DFT results

Within PBEsol on HSE06 geometries, Sb on N's site in wurtzite AlN [P63mc] (charge +2, spin 1, about Cs symmetry, nucleus: Al with 4 N at 1.87 to 2.04 Å, 1 Sb at 2.56 Å and 3 Al at 2.57 to 2.58 Å, 2.56 Å from the atom with the most spin) is found to have a quadrupole coupling eQVzz/h of ²⁷Al of 10.2 MHz and a net spin on the atom (in its Voronoi cell) of 0.060 electrons.